DFT results

Within r2SCAN meta-GGA, Ca5Y3Cu8O16 (P4/mmm) is found to have a width of the clear window above the lowest plasmon of 0.17 eV, a width of the hyperbolic range of photon energy of 1.54 eV, a chroma C* of 5, a lightness L* of 42, a redness a* of 3 and a yellowness b* of -4.

Ti6Ge2N9 (R-3m) was studied in r2SCAN meta-GGA, where its width of the clear window above the lowest plasmon equals 0.00 eV, its width of the hyperbolic range of photon energy equals 0.20 eV, its chroma C* equals 31, its lightness L* equals 48, its redness a* equals 31 and its yellowness b* equals -1.

NaZn2O2 (I4/mmm) was studied in r2SCAN meta-GGA, where its width of the clear window above the lowest plasmon equals 2.07 eV, its width of the hyperbolic range of photon energy equals 0.00 eV, its chroma C* equals 86, its lightness L* equals 55, its redness a* equals 40 and its yellowness b* equals 77.

Within r2SCAN meta-GGA, Pt3Ga2Al4 (P-3m1) is found to have a width of the clear window above the lowest plasmon of 0.00 eV, a width of the hyperbolic range of photon energy of 0.00 eV, a chroma C* of 25, a lightness L* of 93, a redness a* of -7 and a yellowness b* of 24.

Within r2SCAN meta-GGA, YSnSe3 (Imm2) is found to have a width of the clear window above the lowest plasmon of 0.03 eV, a width of the hyperbolic range of photon energy of 0.47 eV, a chroma C* of 4, a lightness L* of 60, a redness a* of 4 and a yellowness b* of -1.

Within r2SCAN meta-GGA, SrLa2B15H2 (I4/mmm) is found to have a width of the clear window above the lowest plasmon of 0.44 eV, a width of the hyperbolic range of photon energy of 0.28 eV, a chroma C* of 14, a lightness L* of 53, a redness a* of -10 and a yellowness b* of -9.

CaAg (Cmcm) was studied in r2SCAN meta-GGA, where its width of the clear window above the lowest plasmon equals 0.00 eV, its width of the hyperbolic range of photon energy equals 0.00 eV, its chroma C* equals 1, its lightness L* equals 86, its redness a* equals 0.00 and its yellowness b* equals 1.

Within r2SCAN meta-GGA, Ca4NdO5 (I4/m) is found to have a width of the clear window above the lowest plasmon of 3.11 eV, a width of the hyperbolic range of photon energy of 0.00 eV, a chroma C* of 53, a lightness L* of 29, a redness a* of 50 and a yellowness b* of 19.